First-principles data

compound; space group; system; theory; remark; CBM depth below vacuum [eV]
InCrS₃; -; P_S (next to 1 Cr and 2 In) in a sheet, sublattice concentration 1/12; DFT-HSE06; doubtful; 6.2
Cu₂HfS₃; No. 11; (010) facet, 7.3 Å thick; DFT-PBEsol; -; 4.0
Ba₂CaTeO₆; -; (110)-oriented film, ≈12 Å thick, O → Se substitution at the outermost O sites; SCAN+rVV10; -; 4.0
NaH₂I; No. 11; ultrathin sheet, 3 ML; r²SCAN+D3(BJ); doubtful: the cell may not be fully relaxed; 0.9
Si₃CGe₂; No. 156; (112̄0) facet, 3.6 Å thick; DFT-r2SCAN; -; 4.4
ordered Rb₀.₅K₀.₅Br₀.₅I₀.₅; No. 123; (110) facet, 10.4 Å thick; DFT-PBEsol; -; 1.7
PtBiSe; No. 198; (001) facet, 6.4 Å thick; DFT-PBEsol; -; 4.4
MgBi₂Te₄; No. 166; ultrathin sheet, 2 ML; GAM; -; 3.9
powellite (CaMoO₄); -; (001) facet, 11.3 Å thick; DFT (LDA); -; 4.5
ordered InP₀.₅Sb₀.₅; No. 46; (100) facet, 10.9 Å thick; HISS+SOC; -; 4.0
SnZnSe₂; No. 186; ultrathin sheet, 2 ML; DFT-r2SCAN; doubtful; 5.7
LaCoN3; C2/m; (010) surface, 8.0 Å film; DFT-r2SCAN; -; 2.3
ordered Ga₀.₆Al₀.₄As₀.₈Sb₀.₂; No. 8; (010) facet, 6.1 Å thick; DFT-PBEsol; -; 5.0
ordered MgSe₀.₅Te₀.₅; No. 166; (112̄0) facet, 10.0 Å thick; DFT (LDA); -; 4.3
CdSnCl6; R-3; (10-10) surface, 9.0 Å film; DFT-r2SCAN; -; 5.9
FePb2C6N6; P-3; sheet, 1 layer; rVV10; -; 1.3